Simulation summary

- excess argon atom in a-TiN, ground-state site, average across supercells: r2SCAN (remark: a most stable site has a host atom moved to another place, and a lower one may have been missed; a learned potential made the glass) distance from Ar to the nearest host atom 2.56 Å, coordination number of Ar 8.5